{"compound": "Tl4TeO5", "space_group": "P-1", "method": "r²SCAN+rVV10", "CBM effective mass [mₑ]": 0.37}
{"compound": "LuScF6", "space_group": "Fm-3m", "method": "r2SCAN meta-GGA", "CBM effective mass [mₑ]": 2.92}